Task: estimate the mBJ result for NaBiSn2O6 (#146).
Answer: conduction-band effective mass 0.76 m0

Q: What does DFT (PBE) give for CaZnCr4S8 (#216)?
A: The conduction-band effective mass is 0.54 m0.

Q: What does DFT (PBE) give for Mg2Zn2Si4P5N3 (#1)?
A: The conduction-band effective mass is 0.28 m0.

Q: What does DFT (PBEsol) give for a 2D slab of ZrSSe?
A: The conduction-band effective mass is 0.34 m0.

Q: What does DFT (PBE) give for BaSrCaMoO6 (#216) (remark: doubtful)?
A: The conduction-band effective mass is 0.88 m0.

Q: What does DFT (r2SCAN) give for CsKH2F4 (I422)?
A: The conduction-band effective mass is 0.54 m0.

Task: estimate the PBE+D3(BJ) result for Al4SnGeSi2O14 (#8).
Answer: conduction-band effective mass 0.44 m0

Task: estimate the DFT (PBE) result for Zr2SnPtS8 (C2/m).
Answer: conduction-band effective mass 0.45 m0

Q: What does PBE+D3(BJ) give for Sn4Se3S5 (#8)?
A: The conduction-band effective mass is 0.48 m0.

Q: What does DFT (LDA) give for Li2TaNbO6 (#146) (remark: doubtful)?
A: The conduction-band effective mass is 1.23 m0.

Q: What does PBE+D3(BJ) give for Sb2S3 (antimony trisulfide) (#164)?
A: The conduction-band effective mass is 0.21 m0.

Q: What does optB88-vdW give for In3Se2S (#8)?
A: The conduction-band effective mass is 0.08 m0.

Task: estimate the DFT (PBEsol) result for a 2D slab of ZrSn2S6.
Answer: conduction-band effective mass 0.62 m0

Task: estimate the r2SCAN+D3(BJ) result for MgZnCdO3 (#8).
Answer: conduction-band effective mass 0.22 m0

Task: estimate the rev-vdW-DF2 result for a 2D slab of BN (boron nitride) (#187) (2L) (remark: doubtful).
Answer: conduction-band effective mass 0.51 m0

Task: estimate the PBEsol+D3 result for CaPbF4 (#11).
Answer: conduction-band effective mass 0.86 m0

Q: What does DFT (PBEsol) give for Zn5SeTe4 (#160)?
A: The conduction-band effective mass is 0.10 m0.

Task: estimate the r2SCAN+D3(BJ) result for a 2D slab of Sn3S2Se4 (#12) (layer count 1) (remark: doubtful).
Answer: conduction-band effective mass 0.34 m0

Task: estimate the DFT (r2SCAN) result for Al3In3WO12 (#146).
Answer: conduction-band effective mass 0.39 m0

Task: estimate the PBE+D3(BJ) result for Ge3Si3N8 (#166).
Answer: conduction-band effective mass 0.32 m0

Task: estimate the DFT (PBE) result for Al4As2PSb (#6) (remark: doubtful).
Answer: conduction-band effective mass 0.21 m0

Q: What does PBE+D3(BJ) give for W2MoS4Se2 (#8) (remark: doubtful)?
A: The conduction-band effective mass is 0.60 m0.

Task: estimate the DFT (PBEsol) result for HfGeO4 (hafnium germanate) (#12).
Answer: conduction-band effective mass 0.48 m0

Q: What does PBE+D3(BJ) give for CdI2-type hafnium diselenide (remark: doubtful: the gap is so narrow that the bands may be inverted)?
A: The conduction-band effective mass is 0.40 m0.

Task: estimate the GLLB-SC result for MgPb4SnSe5S (Pm).
Answer: conduction-band effective mass 0.16 m0

Task: estimate the PBE+D3 result for In4Ga2Se3S3 (#8).
Answer: conduction-band effective mass 0.24 m0

Q: What does DFT (PBE) give for a sheet of HfSn2Se6 (C2/m) (1 layer)?
A: The conduction-band effective mass is 0.40 m0.

Task: estimate the PBE+D3(BJ) result for ZnCd3Cl6Br2 (P3m1).
Answer: conduction-band effective mass 0.34 m0

Q: What does DFT (PBE) give for InGaAlN3 (#4)?
A: The conduction-band effective mass is 0.20 m0.

Q: What does SCAN give for SnSi4GeC6 (#8)?
A: The conduction-band effective mass is 0.31 m0.

Task: estimate the GFN1-xTB (tight binding) result for SnGe4CSi14 (#1).
Answer: conduction-band effective mass 0.37 m0

Q: What does DFT (PBEsol) give for La8O8TeSSe2 (#12) (remark: doubtful)?
A: The conduction-band effective mass is 0.86 m0.